r2SCAN predicts that Co13Zn3 (space group Amm2, orthorhombic) has a net moment of 1.5 μB/atom.
r2SCAN predicts that Sc5HfIn4 (space group P4/mmm) has a net moment of 0.0 μB/atom.
r2SCAN predicts that Ga5MnV6 (space group Cmmm, orthorhombic) has a net moment of 0.0 μB/atom.
r2SCAN predicts that F8Na2NpSr (space group I-4m2, tetragonal) has a net moment of 0.2 μB/atom.
r2SCAN gives Ti6ZnSb (space group P-6m2) a net moment of 0.0 μB/atom.
r2SCAN+rVV10 predicts that KHgUCl6 (space group P-31c) has a net moment of 0.0 μB/atom.
r2SCAN gives Al2Ca5In (space group I4/mcm, tetragonal) a net moment of 0.0 μB/atom.
r2SCAN gives AgBaF6Zn (space group C2, monoclinic) a net moment of 0.1 μB/atom.
r2SCAN+rVV10 gives Na2Ag2PaTe4 (space group C2/m) a net moment of 0.0 μB/atom.
r2SCAN+rVV10 predicts that Tl2ReBr2F4 (space group C2/m) has a net moment of 0.0 μB/atom.
r2SCAN+U predicts that MgMn3O13P3 (space group P2_1/m, monoclinic) has a net moment of 0.0 μB/atom.
r2SCAN predicts that Co3Fe2Pt4 (space group C2/m, monoclinic) has a net moment of 1.5 μB/atom.
r2SCAN+rVV10 predicts that Br2Cl4K2Pa (space group I4/mmm, tetragonal) has a net moment of 0.1 μB/atom.
r2SCAN+U+rVV10 gives F4NiSn (space group C2, monoclinic) a net moment of 0.0 μB/atom.
r2SCAN+U gives CeI6Na3 (space group C2, monoclinic) a net moment of 0.1 μB/atom.
r2SCAN predicts that Co2P2Sc (space group P-3m1, trigonal) has a net moment of 0.0 μB/atom.
r2SCAN predicts that ZrCoIr (space group Imma) has a net moment of 0.6 μB/atom.
r2SCAN+rVV10 gives Na2NpSe6Y2 (space group C2/m, monoclinic) a net moment of 0.0 μB/atom.
r2SCAN+U+rVV10 gives Cl7Mo2O2Tl (space group P-1, triclinic) a net moment of 0.0 μB/atom.
r2SCAN+U gives CaNi2O9P2 (space group Pnma, orthorhombic) a net moment of 0.1 μB/atom.
r2SCAN gives RbCaCuF6 (space group Imma) a net moment of 0.0 μB/atom.
r2SCAN gives BiFe3Y3 (space group P6_3/m, hexagonal) a net moment of 0.9 μB/atom.
r2SCAN+U+rVV10 gives Cl6MnNiRb2 (space group R-3m, rhombohedral) a net moment of 0.3 μB/atom.
r2SCAN gives ordered YMg0.75Zn0.25 (space group P4/mmm, tetragonal) a net moment of 0.1 μB/atom.
r2SCAN gives Sc5Si2Te2 (space group Cmce, orthorhombic) a net moment of 0.2 μB/atom.
r2SCAN+U+rVV10 gives AgMoCl6 (space group P-1) a net moment of 0.0 μB/atom.
r2SCAN predicts that FePdSc2 (space group P4/mmm, tetragonal) has a net moment of 0.3 μB/atom.
r2SCAN+U+rVV10 gives Br8Cd2MnNa (space group P2/m, monoclinic) a net moment of 0.0 μB/atom.
r2SCAN predicts that FeGa5Sc3 (space group Amm2, orthorhombic) has a net moment of 0.2 μB/atom.
r2SCAN predicts that CrIr4Ru (space group C2/m, monoclinic) has a net moment of 0.0 μB/atom.
r2SCAN+U gives AsMnNiO6 (space group P-31c, trigonal) a net moment of 0.0 μB/atom.
r2SCAN gives Co5Ir (space group Amm2, orthorhombic) a net moment of 1.6 μB/atom.